Crystal; Space group; Method; Remark; ΔE_mix vs. Pmm2 Mg2Zn2STe3 and Pmm2 Mg2Zn2SSe3 [meV per atom]
Mg2Zn2STeSe2; Pmm2; hybrid DFT (HSE06); doubtful: it includes the strain energy of another functional's geometry; 9.831